* AlMe2Cl adsorbed on bare Nb(110), coverage 0.81 per nm², intact: rev-vdW-DF2 (remark: the same calculation in r2SCAN+rVV10 missed its lab check; at best metastable, as a reacted form is lower in r2SCAN+rVV10) adsorption energy relative to half a free dimethylaluminum chloride molecule, [AlMe2Cl]2 -1.31 eV
* one He atom on free-standing graphene with a ten-atom hole (two fused rings) whose 8 rim atoms each carry one H: HSE06-D3(BJ) on r²SCAN+rVV10 geometries (remark: r2SCAN+rVV10 missed its lab check on the few such cases measured) ΔE_ads in the physisorption well (negative when bound) -0.023 eV
* AlMe2Cl adsorbed on bare monoclinic ZrO2(001), coverage 0.93 per nm², intact: HSE06-D3//r²SCAN+rVV10 (remark: not checked against measurements; the surface is metastable, as it has a lower form; at best metastable, as a reacted form is lower in r2SCAN+rVV10; a bond of the surface opens) adsorption energy relative to half a free dimethylaluminum chloride molecule, [AlMe2Cl]2 -2.81 eV
* surface-bound O atom on the Al-terminated RuAl(100) slab, 1.4 O atoms/nm², most stable site: BEEF-vdW on rescaled rev-vdW-DF2 geometries (remark: the same calculation in rev-vdW-DF2 missed its lab check on pure metals) reaction energy for H2O(g) → O(ads) + H2(g) (negative if exothermic) -1.23 eV
* one O2 molecule on free-standing pristine graphene: RPBE-D3(0) on r²SCAN+rVV10 geometries (remark: r2SCAN+rVV10 missed its lab check on the few such cases measured) ΔE_ads in the physisorption well (negative when bound) -0.099 eV
* one H2 molecule on free-standing monolayer h-BN with a single N vacancy, the relaxed defect's two sides differ, and one is called the upper: RPBE-D3(0) on r²SCAN+rVV10 geometries (remark: r2SCAN+rVV10 missed its lab check on the few such cases measured; the molecule can also react with the sheet) adsorption energy (in its physisorption well on the upper side, negative if bound) -0.070 eV
* AlMe3 adsorbed on bare GaSb(110), coverage 0.63 per nm², intact: HSE06-D3//r²SCAN+rVV10 (remark: the same calculation in r2SCAN+rVV10 missed its lab check) energy of adsorption from one-half of an isolated hexamethyldialuminum molecule -0.73 eV
* AlN (0001) surface, 2×2, Al adatoms, otherwise adsorbate-free, reaction GaCl(g) → GaCl* (adsorption of a growth species), 1.00 nm² cell: RPBE//r²SCAN+rVV10 (remark: not checked against measurements; includes a rearrangement of the surface) adsorption energy E_ads (negative if bound) -1.64 eV
* H_ad on IrAl(110) (mixed Al/Ir termination), 2.0 H atoms/nm², most stable site: RPBE on rescaled rev-vdW-DF2 geometries (remark: the same calculation in rev-vdW-DF2 missed its lab check on pure metals) dissociative adsorption energy of gaseous H2 per H atom (negative for exothermic adsorption) -0.50 eV
* H-covered GaN(000-1), reaction GaCH3(g) → GaCH3* (adsorption of a growth species), H on three top atoms in four, 1.05 nm² cell: r²SCAN+rVV10 (remark: not checked against measurements) adsorption energy E_ads (negative if bound) -1.35 eV
* clean Si(001)-2×1 whose outermost atomic layer is As, reaction Sb2(g) → Sb2* (adsorption of a growth species), 2.36 nm² cell: RPBE//r²SCAN+rVV10 (remark: not checked against measurements; includes a rearrangement of the surface) adsorption energy E_ads (negative if bound) -1.51 eV
* one Ne atom on free-standing monolayer h-BN with a four-atom hole (one N and its three neighbours) whose 6 rim atoms each carry one H: HSE06-D3(BJ) on r²SCAN+rVV10 geometries (remark: r2SCAN+rVV10 missed its lab check on the few such cases measured) ΔE_ads in the physisorption well (negative when bound) -0.040 eV
* AlCl3 adsorbed on bare C54-TiSi2(001), coverage 0.64 per nm², intact: optB88-vdW (remark: not checked against measurements; the thin slab distorts; the surface is metastable, as it has a lower form; at best metastable, as a reacted form is lower in r2SCAN+rVV10; a bond of the surface opens) energy of adsorption from half an isolated Al2Cl6 molecule -2.30 eV
* AlCl3 at the H-terminated 4H-SiC(000-1) surface, one H atom per topmost C, coverage 1.02 per nm², intact: rev-vdW-DF2//r²SCAN+rVV10 (remark: not checked against measurements) energy of adsorption from half an isolated Al2Cl6 molecule 0.18 eV
* adsorbed Cl atom on the Ir(111) surface, 1.7 Cl atoms/nm², most stable site: rev-vdW-DF2 (remark: this method missed its lab check on pure metals) adsorption energy (Cl taken from gaseous HCl minus ½ H2, negative if exothermic) -0.94 eV
* AlCl3 adsorbed at the fluorinated (0001) face of α-Al2O3, 15.3 bridging F per square nanometre, coverage 0.73 per nm², intact: ωB97M-V//r²SCAN+rVV10 (remark: not checked against measurements) energy of adsorption from half an isolated Al2Cl6 molecule 0.24 eV
* AlCl3 adsorbed on bare TiN(111), ending in Ti, coverage 1.08 per nm², intact: r²SCAN+rVV10 (remark: this method missed its lab check; the slab's magnetism is unchecked; the slab's magnetism is probably much exaggerated; at best metastable, as a reacted form is lower in r2SCAN+rVV10) energy of adsorption from half an isolated Al2Cl6 molecule -2.34 eV
* AlMe2Cl on H-terminated Si(100)-(2×1) with one H per dimer atom, coverage 0.85 per nm², intact: RPBE-D3//r²SCAN+rVV10 (remark: not checked against measurements) adsorption energy relative to half a free dimethylaluminum chloride molecule, [AlMe2Cl]2 0.07 eV
* AlCl3 on the Ge(100)-(2×1):Cl surface, one Cl on every dimer atom, coverage 0.78 per nm², intact: r²SCAN+rVV10 (remark: not checked against measurements) energy of adsorption from half an isolated Al2Cl6 molecule -0.12 eV
* adsorbed AlCl3 on rutile TiO2(110) after fluorination to 5.2 terminal plus 5.2 bridging F per nm², coverage 0.87 per nm², intact: RPBE-D3//r²SCAN+rVV10 (remark: not checked against measurements; the gap nearly closes, so it's sensitive to the cell and method; depends on the slab's thickness; the surface is metastable, as it has a lower form) energy of adsorption from half an isolated Al2Cl6 molecule -0.34 eV
* BH3 on H-precovered Ru(0001) at one monolayer, H in fcc hollows, coverage 0.99 per nm², intact: vdW-DF2 (remark: not checked against measurements; a bond of the surface opens) energy of adsorption from half an isolated B2H6 molecule 0.10 eV
* one Ne atom on free-standing monolayer 1H-WS2 with two S vacancies, one in each face and as close as they can be: RPBE-D3(0) on r²SCAN+rVV10 geometries (remark: r2SCAN+rVV10 missed its lab check on the few such cases measured) ΔE_ads in the physisorption well (negative when bound) -0.063 eV
* AlMe3 adsorbed on amorphous HfO2 with 6.7 F per nm², coverage 0.84 per nm², intact: HSE06-D3//r²SCAN+rVV10 (remark: not checked against measurements; one small patch, and a learned potential made the glass; the surface is metastable, as it has a lower form) energy of adsorption from one-half of an isolated hexamethyldialuminum molecule -1.32 eV
* AlMe2Cl adsorbed on α-cristobalite SiO2(101) with 4.9 single silanols per nm², coverage 0.61 per nm², intact: rev-vdW-DF2//r²SCAN+rVV10 (remark: the same calculation in r2SCAN+rVV10 missed its lab check) adsorption energy relative to half a free dimethylaluminum chloride molecule, [AlMe2Cl]2 -0.62 eV
* adsorbed Si atom on the Al(111) surface, 2.0 Si atoms/nm², most stable site: BEEF-vdW on rescaled rev-vdW-DF2 geometries (remark: the same calculation in rev-vdW-DF2 missed its lab check on pure metals) adsorption energy (Si taken from solid Si, negative if exothermic) 0.59 eV
* H-covered InP(001)-2×2, reaction As2(g) → As2* (adsorption of a growth species), one H on each dimer, 1.39 nm² cell: HSE06-D3(BJ)//r²SCAN+rVV10 (remark: not checked against measurements) adsorption energy E_ads (negative if bound) -1.23 eV
* clean Si(001)-2×1 whose outermost atomic layer is Ge, reaction P2(g) → P2* (adsorption of a growth species), 2.36 nm² cell: RPBE//r²SCAN+rVV10 (remark: not checked against measurements) adsorption energy E_ads (negative if bound) -1.45 eV
* AlMe2Cl adsorbed on β-Si3N4(0001) with 6.0 NH2 and 6.0 NH per nm², coverage 0.67 per nm², intact: r²SCAN+rVV10 (remark: not checked against measurements) adsorption energy relative to half a free dimethylaluminum chloride molecule, [AlMe2Cl]2 -1.06 eV
* atomic N on the Al-terminated θ-CuAl2(001) surface, 1.4 N atoms/nm², most stable site: r²SCAN+rVV10 on rescaled rev-vdW-DF2 geometries (remark: the same calculation in rev-vdW-DF2 missed its lab check on pure metals) adsorption energy of N relative to gas-phase NH3 − 3/2 H2 (negative = exothermic) -0.62 eV
* clean GaAs(001)-c(4×4)β surface, reaction InCH3(g) → InCH3* (adsorption of a growth species), 1.28 nm² cell: HSE06-D3(BJ)//r²SCAN+rVV10 (remark: not checked against measurements; a bond of the slab itself opens) adsorption energy E_ads (negative if bound) -2.07 eV
* AlMe2Cl on the clean, unpassivated InAs(110) surface, coverage 0.64 per nm², intact: rev-vdW-DF2//r²SCAN+rVV10 (remark: the same calculation in r2SCAN+rVV10 missed its lab check) adsorption energy relative to half a free dimethylaluminum chloride molecule, [AlMe2Cl]2 -0.72 eV
* adsorbed P atom on the Cu(111) surface, 2.0 P atoms/nm², most stable site: RPBE on rescaled rev-vdW-DF2 geometries (remark: the same calculation in rev-vdW-DF2 missed its lab check on pure metals) adsorption energy of P relative to gas-phase PH3 − 3/2 H2 (negative = exothermic) 0.00 eV